First-principles data

Crystal & Symmetry & Method & Remark & Formation enthalpy [eV per atom] \\
\hline
La5NS4 & I4/mmm & MS1 & doubtful: it includes the strain energy of another functional's geometry & -2.03 \\